First-principles data

* CH2CHCHC adsorbed on Si-terminated HfSi(210) (axes b < c < a): rev-vdW-DF2 minimum bond length from adsorbed-species carbon to surface silicon 1.91 Å, minimum bond length from adsorbed-species carbon to surface hafnium 2.21 Å, maximum C–C bond distance in the adsorbate 1.44 Å, longest carbon-hydrogen bond length in the adsorbate 1.10 Å
* amorphous In-Ga-O with In:Ga = 1:5, O atom (bonded to 1 In and 2 Ga; 3.17 Å from the defect) at interstitial H (charge +1; as a hydroxyl; nearest metals Ga at 2.4 Å, Ga at 2.5 Å, Ga at 2.6 Å, In at 2.8 Å and Ga at 2.8 Å): LAK on r2SCAN geometries (remark: such values missed their lab check; a learned potential made the glass) ¹⁷O C_Q 4.78 MHz
* elementary step Si2H6* → SiH3SiH2* + H* on the Si termination of tetragonal WSi2(112) at 8.0 nm⁻² Cl precoverage, 1.24 nm² cell: rev-vdW-DF2 (remark: this method missed its lab check on clean surfaces' barriers; the layer has a lower arrangement that the search missed; the saddle has no imaginary mode on a rigid slab; the surface itself rearranges; may include a further rebuilding of the surface; it binds differently on the clean surface) ΔEa,app (covered − clean), with gas-phase reference states 0.33 eV
* beta-silicon nitride, O at an interstitial site neighboring a Hf atom occupying a Si lattice site, net spin 0 μB at charge 0 and 1 μB at charge -1: r2SCAN (remark: a lower electronic state was found; one charge is never the lowest (negative U); the carrier changes its orbital on the way; one vibration describes it poorly; such barriers missed their lab check, and real ones can be far lower) electron capture barrier from Marcus theory (initial charge state 0) 0.04 eV, classical barrier to hole trapping by the defect in charge state -1, from configuration-coordinate curves 0.03 eV, non-radiative hole-capture barrier by Marcus theory, starting from charge state -1 0.06 eV
* 3C-silicon carbide, Au atom occupying a Si lattice site, net spin 2 μB at charge -1 and 1 μB at charge -2: DD-r2SCAN (remark: the spin is unsure; such barriers missed their lab check, and real ones can be far lower) classical activation energy for electron capture at charge -1, from the CC diagram 0.00 eV, electron capture barrier from Marcus theory (initial charge state -1) 0.00 eV
* hexagonal boron nitride, O atom occupying a N lattice site neighboring an O atom occupying a N lattice site, at the measured lattice, charge -1, spin 1/2, about C1 symmetry, nucleus: O with 2 B at 1.37 Å, part of the defect, 2.56 Å from the atom with the most spin: HSE06 principal component of A(¹⁷O) with the smallest absolute value -3.17 MHz, principal component of A(¹⁷O) with the second-largest magnitude -3.44 MHz, ¹⁷O principal hyperfine coupling constant (largest in magnitude) -5.35 MHz, A_iso^core(¹⁷O) 0.25 MHz
* Pb_Te in free-standing monolayer 2H-MoTe2: rev-vdW-DF2 (remark: such values missed their lab check) (-1/-2) level relative to the valence band maximum 1.45 eV, (-1/-2) level's depth below the conduction band minimum -0.34 eV, ε(-1/-2) − E_vac -3.63 eV
* bare ZrN(100), ordered monolayer of the amine C8H19N (R-NH2 → RNH2*, R = octyl), 3.18 molecules per nm², 1 per cell: BEEF-vdW on rev-vdW-DF2 geometries (remark: not checked against measurements) monolayer formation energy per molecule from the uncoated substrate and the vapor (negative values favorable) -1.22 eV, bare-substrate work function 2.70 eV
* parallel bilayer van der Waals heterostructure of CdCl2 on ZrSe2 undergoing interlayer sliding from AbC AbC to AbC BcA, sites lettered from the bottom, anions in capitals, strained to a common lattice: optB86b-vdW (remark: not checked against measurements; sensitive to the choice of valence shells) interlayer binding energy in AbC AbC stacking 18.09 meV/Å^2, interlayer sliding barrier out of the AbC AbC stacking 19.23 meV per unit cell, sliding energy barrier per unit area, starting from AbC AbC stacking 1.553 meV/Å^2, sliding activation energy out of AbC BcA stacking 7.82 meV per unit cell, maximum lateral shear stress between the layers, starting from AbC AbC stacking 321 MPa
* single Ag atom adsorbed on Os(0001): r2SCAN+rVV10 (remark: this method missed its lab check on barriers) activation energy for adatom hopping along the easiest direction 0.087 eV
* indium gallium zinc oxide (ZnInGaO4) in R3m, Sb atom occupying a Zn lattice site, ordered model, charge +3: HSE06 (partly with r2SCAN force constants) + T-matrix (remark: not checked against measurements; the defect's scattering is probably a little low; a charged defect's resonance can depend on the cell's size; the real, disordered material conducts heat much less well) f_res,min from the phonon scattering phase shifts, sharp or broad resonance 2.4 THz
* amorphous Ta2O5 surface with OH at an areal density of 4.7 nm⁻², Hf atom (in C8H26HfN4; bonded to 4 N, and to 2 O of the surface) of reacted Hf(NMe2)4 (turned into C8H26HfN4 (with H2 from the slab, on O)), coverage 0.79 per nm²: r2SCAN+rVV10 (remark: one small patch, and a learned potential made the glass; the surface is metastable, as it has a lower form; other products may be lower) shortest Hf-N bond distance 2.03 Å, distance from Hf to its farthest bonded N neighbor 2.36 Å, shortest Hf–O_surf bond distance 2.08 Å, maximum Hf–O bond distance to the substrate 2.30 Å, vertical position with respect to the top non-H surface atom prior to adsorption 0.1 Å
* amorphous In-Ga-O with In:Ga = 1:1, O atom (neighbours In at 2.09 Å (which has 5 O), In at 2.13 Å (6 O), Ga at 2.19 Å (5 O), In at 2.23 Å (6 O)), defect-free, quenched sample 2, rearranged to a lower form, 1 eV broadening, energy scale calibrated to ZnO's measured peak: r2SCAN with a full core hole (remark: such values missed their lab check; a learned potential made the glass) oxygen K-edge photoabsorption onset (defined by σ reaching 0.25 Mb) 531.34 eV, centre of gravity of the oxygen K-edge X-ray absorption spectrum over 528–548 eV 538.44 eV, energy position of peak 1 of 2 in the O K-edge X-ray absorption near-edge structure 532.9 eV, O K-edge absorption peak energy (2nd of 2 peaks) 539.7 eV
* reaction Cu(P(CH3)3)(acac)* → Cu(P(CH3)3)* + acac* on Al-terminated θ-CuAl2(001) precovered with 8.2 O per nm², 1.83 nm² cell, acac: acetylacetonate: rev-vdW-DF2 (remark: this method missed its lab check on clean surfaces' barriers; the layer has a lower arrangement that the search missed; the saddle has no imaginary mode on a rigid slab; the surface itself rearranges; counts from the reactant's rearranged layer; the search may have missed a lower arrangement of the layer; the saddle is mainly another motion than the bond's breaking; it binds differently on the clean surface; the clean surface's cell may differ in width; the clean surface's value is doubtful) ΔEa,app (covered − clean), with gas-phase reference states 0.01 eV
* the gas-phase dissociative ionization e⁻ + BCl3(NMe3) → BCl2(NMe3)⁺ + Cl + 2 e⁻: CCSD(T)//ωB97X-D3(BJ) (remark: not checked against measurements) reaction threshold energy from thermochemistry at 0 K 10.11 eV
* H:Si0.5Ge0.5(100)-(2×1) with both atoms of every dimer singly H-terminated, Cl atom (bonded to Ta; Cl-Ta 2.26 Å) of intact adsorbed TaCl5, coverage 0.82 per nm²: r2SCAN ΔSCF on r2SCAN+rVV10 geometries (remark: its lab check passed, but had no case like this; one random arrangement of the alloy) EB(Cl 2p3/2) (adsorbate-free surface E_vac = 0, calibrated to one experimental line) 204.38 eV